Calculated properties

Al4Nb3TaV4 (space group #25)
functional: HSE06
electronic density of states near the Fermi level (within about 0.4 eV): 0.584 states/eV per atom

Au3BiSb2Sn6 (space group #12), +1.5% uniaxial strain along [001]
functional: PBEsol
electronic density of states near the Fermi level (within about 0.4 eV): 0.478 states/eV per atom

Al4As3Ga2N3 (space group #25)
functional: optB88-vdW
electronic density of states near the Fermi level (within about 0.4 eV): 0.075 states/eV per atom

paramontroseite VO2 (space group Pnma), +1% biaxial strain in the (001) plane
functional: PBEsol
electronic density of states near the Fermi level (within about 0.4 eV): 0.533 states/eV per atom
spin polarisation of the electronic states near the Fermi level: 87.90 %
maximum atom-resolved spin moment: 0.847 μB
total energy per atom referenced to zero strain: 1.454 meV atom⁻¹
mean in-plane stress (negative in compression): 2.092 GPa

IrNb6Ru (space group #200)
functional: r²SCAN
electronic density of states near the Fermi level (within about 0.4 eV): 0.632 states/eV per atom
Voigt–Reuss–Hill shear modulus: 101.5 GPa
aggregate Young's modulus Y (VRH): 265.4 GPa
maximum phonon frequency at Γ (simulation cell): 314.8 cm⁻¹
energy relative to the composition-weighted average of Nb3Ir and Nb3Ru in their Pm-3n forms: -7.166 meV atom⁻¹
Poisson's ratio ν_H in the Hill approximation: 0.307

CoCu8Ni3 (space group #164)
functional: PBEsol
electronic density of states near the Fermi level (within about 0.4 eV): 0.717 states/eV per atom
spin polarisation of the electronic states near the Fermi level: -38.06 %
Voigt–Reuss–Hill shear modulus: 73.88 GPa
aggregate Young's modulus Y (VRH): 196.0 GPa
c11: 324.4 GPa
c12: 141.4 GPa

Co2Ni3RhZn6 (space group #71)
functional: HSE06
electronic density of states near the Fermi level (within about 0.4 eV): 0.335 states/eV per atom
energy relative to the composition-weighted average of RhNiZn2 and CoNiZn2 in their Fm-3m forms: 8.144 meV atom⁻¹

Al2RuTi3 (space group #123)
functional: PBEsol
electronic density of states near the Fermi level (within about 0.4 eV): 0.947 states/eV per atom
maximum phonon frequency at Γ (simulation cell): 341.6 cm⁻¹

Ga3HfNb2Ni6 (space group #71)
functional: LDA
electronic density of states near the Fermi level (within about 0.4 eV): 0.668 states/eV per atom

copper monosulfide (space group #186), +2.4% biaxial strain in the (0001) plane
functional: HSE06
electronic density of states near the Fermi level (within about 0.4 eV): 0.659 states/eV per atom
total energy per atom referenced to zero strain: 5.215 meV atom⁻¹
mean in-plane stress (negative in compression): 1.204 GPa

CdLa2Pt2 (space group #12)
functional: SG4
electronic density of states near the Fermi level (within about 0.4 eV): 0.644 states/eV per atom

LiS7Se (space group #8)
functional: r2SCAN+D3(BJ)
electronic density of states near the Fermi level (within about 0.4 eV): 0.247 states/eV per atom
maximum phonon frequency at Γ (simulation cell): 702.1 cm⁻¹
energy relative to the composition-weighted average of LiSe8 and LiS8 in their C2/m forms: -0.414 meV atom⁻¹

Mg4Zn3CdIn4 (space group P-43m)
functional: HSE12s
electronic density of states near the Fermi level (within about 0.4 eV): 0.329 states/eV per atom
maximum phonon frequency at Γ (simulation cell): 208.4 cm⁻¹
energy relative to the composition-weighted average of MgZnIn and MgCdIn in their F-43m forms: 0.658 meV atom⁻¹

GeIr (space group #62)
functional: PBEsol
electronic density of states near the Fermi level (within about 0.4 eV): 0.527 states/eV per atom

Ba3O9PbSn2 (space group #164)
functional: LDA
electronic density of states near the Fermi level (within about 0.4 eV): 0.288 states/eV per atom

GaIn3Sc4Sr4 (space group #107), +2% uniaxial strain along [110]
functional: optB88-vdW
electronic density of states near the Fermi level (within about 0.4 eV): 0.730 states/eV per atom

Ca2Pt3Zn (space group R-3m)
functional: HSE12s
electronic density of states near the Fermi level (within about 0.4 eV): 0.292 states/eV per atom

Al2EuNiZn (space group #42)
functional: r²SCAN
electronic density of states near the Fermi level (within about 0.4 eV): 1.551 states/eV per atom
spin polarisation of the electronic states near the Fermi level: 63.34 %
maximum atom-resolved spin moment: 6.758 μB

AlGa3N2PSb (space group #8)
functional: HSE06
electronic density of states near the Fermi level (within about 0.4 eV): 0.171 states/eV per atom
maximum phonon frequency at Γ (simulation cell): 625.6 cm⁻¹

Al2HfZn (space group #65)
functional: HSE06
electronic density of states near the Fermi level (within about 0.4 eV): 0.223 states/eV per atom

Ag4CaLi2Sr5 (space group #12)
functional: PBEsol
electronic density of states near the Fermi level (within about 0.4 eV): 0.769 states/eV per atom
Voigt–Reuss–Hill shear modulus: 12.17 GPa
aggregate Young's modulus Y (VRH): 31.57 GPa
Poisson's ratio ν_H in the Hill approximation: 0.296
longitudinal sound velocity v_l (polycrystalline): 3.106 km s⁻¹
transverse wave speed c_T in a polycrystalline solid: 1.671 km s⁻¹

InMnRh2 (space group #166)
functional: rMS-RPBEl
electronic density of states near the Fermi level (within about 0.4 eV): 0.483 states/eV per atom
maximum atom-resolved spin moment: 3.981 μB

Cu2Mg3NiY6 (space group #65), +1% biaxial strain in the (010) plane, other dimensions held
functional: r²SCAN
electronic density of states near the Fermi level (within about 0.4 eV): 0.705 states/eV per atom
total energy per atom referenced to zero strain: 1.647 meV atom⁻¹
mean in-plane stress (negative in compression): 1.112 GPa

1T-tungsten disulphide (space group #164)
functional: HSE06+D3(BJ)
electronic density of states near the Fermi level (within about 0.4 eV): 0.300 states/eV per atom
maximum phonon frequency at Γ (simulation cell): 417.7 cm⁻¹

CuLiPd6Pt4 (space group #139)
functional: vdW-DF3-opt1
electronic density of states near the Fermi level (within about 0.4 eV): 1.280 states/eV per atom

Ag4Nb (space group #87)
functional: optB88-vdW
electronic density of states near the Fermi level (within about 0.4 eV): 0.832 states/eV per atom

Nb3Ta4 (space group #191)
functional: WC
electronic density of states near the Fermi level (within about 0.4 eV): 1.007 states/eV per atom

AgCuTi2 (space group #99)
functional: BEEF-vdW
electronic density of states near the Fermi level (within about 0.4 eV): 0.681 states/eV per atom

AlCo3 (space group #221)
functional: r²SCAN
electronic density of states near the Fermi level (within about 0.4 eV): 0.581 states/eV per atom
spin polarisation of the electronic states near the Fermi level: -43.71 %
maximum phonon frequency at Γ (simulation cell): 371.3 cm⁻¹
maximum atom-resolved spin moment: 1.612 μB

Al5As6In (space group #162), -1% uniaxial strain along [1-100]
functional: PBEsol
electronic density of states near the Fermi level (within about 0.4 eV): 0.315 states/eV per atom
total energy per atom referenced to zero strain: 0.324 meV atom⁻¹
tension-positive uniaxial stress: -0.661 GPa

FeNb10Re (space group #139)
functional: PBEsol
electronic density of states near the Fermi level (within about 0.4 eV): 0.940 states/eV per atom
spin polarisation of the electronic states near the Fermi level: 3.13 %
Voigt–Reuss–Hill shear modulus: 55.47 GPa
aggregate Young's modulus Y (VRH): 152.1 GPa
c11: 274.3 GPa
c12: 180.2 GPa

AgCuZn2 (space group #59)
functional: optB86b-vdW
electronic density of states near the Fermi level (within about 0.4 eV): 0.290 states/eV per atom